r2SCAN+D3(BJ) predicts that substitutional Ta on the Zr site in orthorhombic SrZrO3 [Pnma] (1 out of 8) has a substitutional energy of 2.65 eV.